According to r²SCAN, SrCu3Ag2 in P6/mmm has a mean Bader charge (Sr) of 1.39 e, a mean Bader charge (Cu) of -0.18 e and a mean Bader charge (Ag) of -0.43 e.
According to r²SCAN, Sc₂HfGa₅ in I4mm, tetragonal has a volume of 17.9 Å³/atom.
At the r²SCAN level, Mn₂Al₃ in P1̄, triclinic shows a largest spin moment within a sphere of 3.22 μB and a best other order less best altermagnet of -171 meV per magnetic atom.
At the r²SCAN level, CuNbS₂ in P6₃/mmc, hexagonal shows an elastic constant (C11) of 163 GPa, an elastic constant (C12) of 42.5 GPa, an elastic constant (C13) of 69.4 GPa, an elastic constant (C33) of 389 GPa and an elastic constant (C44) of 12.9 GPa.
According to r²SCAN, Zr₃NiIrAuZn₃ in P6̄, hexagonal has a field gradient Vzz (Zr) of 4.56 ×10²¹ V/m², a field gradient's asymmetry (Zr) of 0.38, a quadrupole coupling size (Zr) of 19.4 MHz, a highest NQR line (Zr) of 5.67 MHz, a field gradient Vzz (Ni) of 6.06 ×10²¹ V/m² and a field gradient's asymmetry (Ni) of 0.00.
At the r²SCAN+U level, CeB₂O₄F in Pbca, orthorhombic shows a bulk over shear modulus of 2.49, a longitudinal sound speed of 5.59 km/s, a transverse sound speed of 2.86 km/s, a mean sound speed of 3.20 km/s, a Debye temperature of 419 K and a minimum lattice thermal conductivity of 1.2 W/(m K).
According to r²SCAN, Ca₂AuZn₃ in Fmmm, orthorhombic has an absorption of a small sphere in water (400 to 700 nm) of 26 μm²/μm³ and an absorption of a small sphere in water (700 to 1350 nm) of 3.9 μm²/μm³.
According to r²SCAN, CrMnIrGa in F4̄3m, cubic has a shear modulus of 75.8 GPa, a Young's modulus of 198 GPa, a Poisson ratio of 0.30, a density of 11.1 g/cm³, a hydrostatic bulk modulus of 166 GPa and a universal anisotropy index of 2.7.
According to HSE, Na₅UO₆ in C2/m, monoclinic has a calculated band gap of 0.85 eV.
According to r²SCAN, BaCu2CrS4 in I222 has a distance to the next valence band of its spin of 0.43 eV.
At the r²SCAN+U shifted to the HSE06 gap level, CmV(PO₄)₂ in C2, monoclinic shows an onset of direct absorption at 1 per μm of 4.87 eV, a calculated onset above band gap of 1.40 eV, an onset of direct absorption at 10 per μm of 5.10 eV, a direct absorption at 589 nm of 0.00 per μm and an efficiency of an ideal solar cell 0.5 μm thick by direct absorption of 0.2 %.
At the r²SCAN+rVV10 level, KHgF in P4/nmm, tetragonal shows an electron density of states mass of 1.6 m_e, an effective density of conduction states at 300 K of 4.9e+19 per cm³, a distance to the next conduction band of 1.38 eV, a hole mass of 0.30 m_e, a hole density of states mass of 3.8 m_e and an effective density of valence states at 300 K of 1.9e+20 per cm³.
At the HSE level, UVF₆ in Fm3̄m, cubic shows a calculated band gap of 2.08 eV.
According to r²SCAN, Nb₆InAl in Pm3̄, cubic has an electrons per atom (filled shells, Al 3p) of 2.2 and a band centre from the Fermi level (filled shells, Al 3p) of -2.51 eV.
At the r²SCAN level, Sr₂RhPdIn₄ in Amm2, orthorhombic shows an elastic constant (C44) of 25.6 GPa, an elastic constant (C55) of 27.4 GPa and an elastic constant (C66) of 50.6 GPa.
At the r²SCAN+rVV10 level, RbSrAcCl₆ in P3̄1c, trigonal shows a quadrupole coupling size (Sr) of 14.4 MHz, a highest NQR line (Sr) of 2.40 MHz, a field gradient Vzz (Ac) of 12.3 ×10²¹ V/m², a field gradient's asymmetry (Ac) of 0.00, a field gradient Vzz (Cl) of -2.26 ×10²¹ V/m² and a field gradient's asymmetry (Cl) of 0.49.